crystal, symmetry, system, method, result
GaAl2B3As6, Cm, -, PBE, mean electron mass 0.27 m_e
ordered Sc2S1.5Se1.5, -, two-dimensional crystal, RPBE, calculated widest gap near the Fermi level 1.561 eV; calculated gap between filled and empty levels 1.561 eV